First-principles data

## NiCu2Al2, (010) slab, ~7 Å thick ({001} of the parent tetragonal lattice), outermost Al replaced by Ga
DFT-LDA results
electronic DOS in a window of about ±0.2 eV centered on the Fermi energy: 0.369 states/eV per atom

## LaPd2Sn2 [C2/m]
GGA-PBEsol results
electronic DOS in a window of about ±0.2 eV centered on the Fermi energy: 0.531 states/eV per atom

## MgYRh4Sb2 [R-3m]
SOGGA results
electronic DOS in a window of about ±0.2 eV centered on the Fermi energy: 0.558 states/eV per atom

## La4Sn2O [I4/mmm]
OFR2 results
electronic DOS in a window of about ±0.2 eV centered on the Fermi energy: 1.178 states/eV per atom

## Ga7Al3 (100) surface [C2/m], film thickness 14.8 Å
HSE12s results
electronic DOS in a window of about ±0.2 eV centered on the Fermi energy: 0.352 states/eV per atom

## PdV2Te6 [C2/m], free-standing 2D crystal, 1-layer slab
r²SCAN+rVV10 results
electronic DOS in a window of about ±0.2 eV centered on the Fermi energy: 0.489 states/eV per atom
spin polarization around the Fermi energy: 59.24 %
largest local spin magnetic moment μ_spin: 1.693 μ_B

## RhZn, (110) film, about 10 Å thick, with Ag for the outermost Rh
DFT-LDA results
electronic DOS in a window of about ±0.2 eV centered on the Fermi energy: 0.422 states/eV per atom

## FeCo3Ge [Cmcm]
DFT-LDA results
electronic DOS in a window of about ±0.2 eV centered on the Fermi energy: 0.888 states/eV per atom
spin polarization around the Fermi energy: -45.56 %
largest local spin magnetic moment μ_spin: 2.668 μ_B

## Sc5Se4S [Immm]
HSE12s results
electronic DOS in a window of about ±0.2 eV centered on the Fermi energy: 0.493 states/eV per atom

## LaNi4Si2 [I4/mcm], (101) surface, 7.7 Å film
r²SCAN results
electronic DOS in a window of about ±0.2 eV centered on the Fermi energy: 0.692 states/eV per atom

## TaNb2W3 (110) surface [P4/mmm], film thickness 4.5 Å
HISS+SOC results
electronic DOS in a window of about ±0.2 eV centered on the Fermi energy: 0.838 states/eV per atom

## kotulskite (PdTe)
rev-vdW-DF2 results
electronic DOS in a window of about ±0.2 eV centered on the Fermi energy: 0.542 states/eV per atom
mean carrier speed at the Fermi energy: 5.593 10⁵ m/s

## HfRuPtSi2 [I-4m2], (100) surface, 7.9 Å film
r²SCAN results
electronic DOS in a window of about ±0.2 eV centered on the Fermi energy: 0.547 states/eV per atom

## FePt [C2/m], (100) surface, 4.3 Å film
r²SCAN results
electronic DOS in a window of about ±0.2 eV centered on the Fermi energy: 0.669 states/eV per atom
spin polarization around the Fermi energy: -53.44 %
largest local spin magnetic moment μ_spin: 3.365 μ_B

## Zr2Ti2CrN5 (110) surface [I4/mmm], film thickness 4.4 Å
GGA-PBEsol results
remark: doubtful: the cell isn't fully relaxed
electronic DOS in a window of about ±0.2 eV centered on the Fermi energy: 0.478 states/eV per atom
spin polarization around the Fermi energy: 1.26 %
largest local spin magnetic moment μ_spin: 1.951 μ_B

## WMo9 (110) surface [P4/mmm], film thickness 8.9 Å
r²SCAN+SOC results
remark: doubtful
electronic DOS in a window of about ±0.2 eV centered on the Fermi energy: 0.856 states/eV per atom